DFT results

| Crystal | Space group | System | Theory | Lattice component of thermal conductivity (κ_l) [W/m·K] | κ_L (isotopically pure) [W/m·K] | Lattice thermal conductivity at a grain size of 100 nm [W/m·K] | Lattice thermal diffusivity (D_lat) [mm²/s] | ρc_v [MJ/(m³ K)] | Mode-heat-capacity-weighted average anharmonic linewidth as a percentage of frequency |
|---|---|---|---|---|---|---|---|---|---|
| As2 Ca1 O8 Zr1 | I4̄m2, No. 119 | at 600 kelvin | DFT-r2SCAN | 4.4 | 4.5 | 3.7 | 1.5 | 3.03 | 3.6 |
| geikielite (MgTiO3) | R-3 | at 600 K | DFT-r2SCAN | 5.9 | 5.9 | 4.7 | 1.6 | 3.71 | 4.2 |